DFT results

crystal & space group & functional & result \\
\hline
SrHfN2 & P4/nmm & DFT (PBEsol) & lowest optical phonon at the zone centre (negative if imaginary) 73.08 cm⁻¹; mean electronic relative permittivity 6.840; long-wavelength refractive index (mean over directions) 2.615 \\
Sc2TeSeH2 & P-6m2 & DFT (PBEsol) & volume 14.6 Å³ per atom \\
Hf3Si5 & P-62m & DFT (PBEsol) & bulk modulus 137 GPa \\
Au4AgSr2Sb3 & P-4m2 & r2SCAN meta-GGA & volume 24.9 Å³ per atom \\